DFT results

the reaction cyclo[C(CH2)CHCHCHCH]* → cyclo[C(CH)CHCHCHCH]* + H* on Ir(211); RPBE//rev-vdW-DF2 (remark: not checked against measurements); reaction energy with each species adsorbed separately: 0.29 eV
Dy2O3 (No. 206), Ti on the Dy site (TiDy), substitutional site 8a, coordination number 6 with O ligands, mean bond length at the site 2.28 Å; DD-RSH-CAM (remark: this method missed its lab check on levels); zero-phonon transition energy for hole capture by the q = 0 defect: 4.39 eV; relaxation energy E_rel (hole capture, initial charge 0): 1.27 eV; average phonon energy for hole capture in charge state 0: 67 meV; lower-bound Huang-Rhys factor for capture of a hole by the defect with charge 0: 19.0; classical barrier height Eb for nonradiative h⁺ capture at q = 0: 1.90 eV; free-to-bound emission peak (radiative hole capture, initial q = 0): 3.11 eV
amorphous InGaZnO4, O atom (bonded to 2 In and 1 Ga at 1.86 to 2.11 Å), defect-free, quenched sample 6; r²SCAN with semicore states (remark: such values missed their lab check; a learned potential made the glass); C_Q (e²qQ/h) of ¹⁷O: 5.88 MHz
amorphous Si3N4 with 4.3 NH2 and 4.3 NH per nm², reaction [C3H4F3S]* + MoCl5 → Cl* + [C3H4F3S]MoCl4 at a full inhibitor layer of CF3C2H4SH (bound by CF3C2H4SH + NH2* → C3H4SF3* + NH3; 3.4 per nm²), less one molecule per cell,, 1.16 nm² cell, gas at 10 Pa; transition-state theory on optB88-vdW//r²SCAN+rVV10 (remark: not checked against measurements; its edge-sharing tetrahedra may be unusually reactive; one patch of a glass that a learned potential made; the reference layer relaxed to a lower form; the slab has a lower form; with estimated vibrations); log₁₀ of the net reaction rate per surface site (s⁻¹) at 250 °C, side reactions ignored: -1.2; log₁₀ of the net reaction rate per surface site (s⁻¹) at 400 °C, side reactions ignored: -1.2; log₁₀ of the net reaction rate per surface site (s⁻¹) at 550 °C, side reactions ignored: -1.2
polar Pca2₁ phase of HfO2 with 9.38 cat.% Zn and compensating vacancies on 4.69% of O sites, at zero stress, single quasirandom Hf29Zn3O61 supercell without domain walls, tensor axes: 1 long axis, 3 along P (P = 0 in fluorite); r²SCAN+rVV10 (remark: not checked against measurements); piezoelectric strain coefficient d33: -2.0 pm/V; piezoelectric strain coefficient d31: 1.0 pm/V; piezoelectric strain coefficient d32: -2.2 pm/V; piezoelectric strain coefficient d15: 2.5 pm/V; piezoelectric strain coefficient d24: 11.8 pm/V; d33,f (clamped film, along c): -2.48 pm/V
gas-phase dissociation SiF2(NHMe) → SiF(NHMe) + F; B2GP-PLYP-D3(BJ)//ωB97X-D3(BJ) (remark: not checked against measurements); BDE at 0 K: 4.50 eV
baddeleyite (ZrO2), N–Nb defect pair (NO–NbZr), charge 0, at a 4-fold site of O, C1 symmetry, atom: the defect's N, with 1 Nb, 3 Zr and 4 O as neighbours; r2SCAN; highest local vibrational mode (LVM) frequency with only this atom allowed to move: 685 cm⁻¹; middle principal Einstein frequency of the atom with the rest of the lattice held fixed: 525 cm⁻¹; single-atom vibrational frequency in the softest direction with all other atoms frozen: 470 cm⁻¹
diamond cubic Si (Fd-3m), B on Si's site next to Te on Si's site, charge +1; r2SCAN (remark: such values missed their lab check; one k-point can split like atoms by about 0.3 eV; the frozen core may make Si's shifts 10 to 20% too large); average change in silicon 2p binding energy from its perfect-crystal value for 3 atoms 5.1 Å from the defect center (initial-state approximation): 0.41 eV
adsorbed Ru cluster of size n = 2 on Cu(100), unreacted adsorbed state; RPBE (remark: the same calculation in r2SCAN+rVV10 missed its lab check); energy of the heaped or upright form less the flat-lying form: 1.86 eV
ZrSiO4 (No. 141), Si vacancy defect (VSi), charge -3, spin 1/2, about Cs symmetry, nucleus: Zr with 8 O at 2.06 to 2.27 Å, 2.06 Å from the atom with the most spin; DD-PBE0 on HSE06 geometries (remark: this charge is never the stable one; the sign means little, as η is near 1); CQ(⁹¹Zr): 26.8 MHz
bare GaN(10-10), etch step *GaF + HF(g) → *GaF-F + H (on 1 N) (HF splitting its H-F bond; once the site has reacted with 1 HF), 0.99 nm² cell; RPBE//r²SCAN+rVV10 (remark: not checked against measurements; other bonds change too); ΔE_rxn from isolated reactants to product: -1.73 eV
bare TiN(100), reaction [C4H9S]* + HfCl4 → Cl* + [C4H9S]HfCl3 at a full inhibitor layer of butanethiol (bound by BuSH → C4H9S* + ½ H2; 5.6 per nm²), 1.78 nm² cell; optB88-vdW//r²SCAN+rVV10 (remark: not checked against measurements; from a constrained structure, not a true saddle; the reference layer relaxed to a lower form; the top may be a constrained point on the way into the layer); TS energy relative to separated reactants: 2.33 eV
vapor-phase ligand metathesis of ZrCl4 with Al(CH3)3 giving Zr(CH3)Cl3 and Al(CH3)2Cl; ωB97X-D3(BJ); reaction entropy ΔSr (298 K, 1 bar): 21.4 J/(mol K); zero-point energy correction to the reaction enthalpy: -1.0 kJ mol⁻¹
wurtzite polymorph of AlN with P substituting for 4.17 of every 100 anions, unstrained single-domain Al48P2N46 supercell; r²SCAN+rVV10 (remark: not checked against measurements); elastic stiffness constant C11: 387 GPa; elastic stiffness constant C12: 137 GPa; elastic stiffness constant C13: 102 GPa; elastic stiffness constant C33: 372 GPa; elastic stiffness constant C44: 115 GPa
the gas-phase dissociative ionization e⁻ + SnF4(OH2) → SnF4 + H2O⁺ + 2 e⁻; ωB97M-V//ωB97X-D3(BJ) (remark: not checked against measurements); thermodynamic threshold (T = 0 K): 13.20 eV
amorphous HfO2 with 6.7 OH per nm², reaction O-H* + Mo(C6H6)2 → O-Mo(C6H6)(C6H6·H)*, 1.19 nm² cell; rev-vdW-DF2//r²SCAN+rVV10 (remark: r2SCAN+rVV10 missed its lab check on barriers; a lower path may exist; one patch of a glass that a learned potential made); energy barrier with respect to the adsorbed state: 1.55 eV